Crystal  Case  Theory  Remark  net GPC (Si, 100 °C) [atoms/nm²]  net GPC (Ti, 100 °C) [atoms/nm²]  net GPC (Si, 200 °C) [atoms/nm²]  net GPC (Ti, 200 °C) [atoms/nm²]  net GPC (Si, 300 °C) [atoms/nm²]  net GPC (Ti, 300 °C) [atoms/nm²]
AB-type thermal TiSi2 ALD with Ti(CH3)Cl3 (A) and SiH2I2 (B) on Si-terminated C49-TiSi2(021) (lattice constants a < c < b)  doses: 10 Pa for 2 s then 100 Pa for 10 s, with 5 s purges  a mean-field microkinetic model on RPBE//rev-vdW-DF2 (worse than guessing on published processes)  this model missed its lab check; the model has no sink for the precursor's carbon, so any that stays limits growth; some by-products' volatility is assumed; no growth of TiSi2; that may be false, as this functional puts deposition too far uphill  0.00  0.00  0.00  0.00  0.00  0.00